According to r2SCAN+D3(BJ), monoclinic La₃Al₁₅Zr₅O₃₇ in #9 (remark: doubtful: the cell isn't fully relaxed) has a ΔEf of -3.36 eV/atom. At the HSE06 level, monoclinic Mg₂Pb₂P₃As in #5 shows a ΔEf of -0.19 eV/atom. At the revTPSS level, CrIr2Rh in P4/mmm (remark: doubtful: it includes the strain energy of another functional's geometry) shows a ΔEf of -0.18 eV/atom. At the rVV10 level, hexagonal FeCo₃Ni₃ in #176 (remark: doubtful: it includes the strain energy of another functional's geometry) shows a ΔEf of -0.01 eV/atom. According to PBEsol, Y2PdGe in P21/m has a ΔEf of -0.93 eV/atom. According to r²SCAN, cubic Tl₂RbAsF₆ in #225 has a ΔEf of -2.17 eV/atom. According to HSE06, InGaTa2O8 in Cm has a ΔEf of -2.49 eV/atom. At the BLYP level, InGeP in P3m1 (remark: doubtful: it includes the strain energy of another functional's geometry) shows a ΔEf of 0.12 eV/atom. At the MACE-MPA-0 (machine-learned potential) level, tetragonal TiMnSb in #129 shows a ΔEf of -0.34 eV/atom. According to optB88-vdW, tetragonal CdGa₂O₄ in #111 (remark: doubtful: it includes the strain energy of another functional's geometry) has a ΔEf of -1.70 eV/atom. In the lab, CdGa2O4 (cubic) shows a formation enthalpy of -1355.6 kJ/mol, or -2.0071 eV/atom (298 K). At the r²SCAN level, rhombohedral Hg₃Zn₂Te₅ in #166 (remark: doubtful: it includes the strain energy of another functional's geometry) shows a ΔEf of -0.10 eV/atom. At the PBEsol level, monoclinic C₄S₆ in #14 (remark: doubtful: it includes the strain energy of another functional's geometry) shows a ΔEf of 0.29 eV/atom. At the PET-OMat-S (machine-learned potential) level, tetragonal BaAgAl₃ in #107 shows a ΔEf of -0.25 eV/atom. At the SevenNet-0 (machine-learned potential) level, tetragonal Cs₅CuO₂Te in #123 shows a ΔEf of -1.07 eV/atom. At the vdW-DF3-opt1 level, C3Si5 in Pmm2 (remark: doubtful: it includes the strain energy of another functional's geometry) shows a ΔEf of 0.49 eV/atom. According to r²SCAN, perovskite CsCaH₃ in #221 has a ΔEf of -0.51 eV/atom. At the rVV10 level, monoclinic C₃H₅AuIN in #11 shows a ΔEf of -0.11 eV/atom. At the PBEsol level, hexagonal In₂HfC in #194 shows a ΔEf of 0.74 eV/atom. At the BLYP level, rhombohedral NaLi₂WF₆ in #148 (remark: doubtful: it includes the strain energy of another functional's geometry) shows a ΔEf of -2.49 eV/atom. According to r²SCAN, B4P2NSb in P3m1 has a ΔEf of 0.14 eV/atom. At the vdW-DF-cx level, orthorhombic SbGaNAs in #25 (remark: doubtful: it includes the strain energy of another functional's geometry) shows a ΔEf of 0.14 eV/atom. At the HSE06 level, In3GaAs3Bi in P4/mmm (remark: doubtful: it includes the strain energy of another functional's geometry) shows a ΔEf of 0.05 eV/atom. At the r²SCAN level, orthorhombic Co₃Ni₅ in #25 shows a ΔEf of 0.00 eV/atom. At the optB88-vdW level, orthorhombic ScPtPdCu in #47 (remark: doubtful: it includes the strain energy of another functional's geometry) shows a ΔEf of -0.85 eV/atom. According to r²SCAN, trigonal In₅AlSb₃As₃ in #156 has a ΔEf of -0.30 eV/atom. According to RPA@PBEsol, quaternary Heusler CrFeCoGe in F-43m (remark: doubtful: it includes the strain energy of another functional's geometry) has a ΔEf of -0.03 eV/atom. According to PBEsol, tetragonal Pb₂ScTaO₆ in #123 has a ΔEf of -2.41 eV/atom. At the r²SCAN level, cubic K₂CaPbCl₆ in #225 shows a ΔEf of -2.05 eV/atom. According to HSE06, hexagonal Au₃InSn₂ in #191 (remark: doubtful: it includes the strain energy of another functional's geometry) has a ΔEf of 0.00 eV/atom. At the PET-MAD-S 1.6 (machine-learned potential) level, tetragonal BeCdGe₂As₄ in #121 shows a ΔEf of -0.15 eV/atom. At the r2SCAN+rVV10 level, orthorhombic Li₄CoN₂ in #71 shows a ΔEf of -0.40 eV/atom. According to PBEsol, hexagonal MgZnGe in #194 has a ΔEf of -0.07 eV/atom.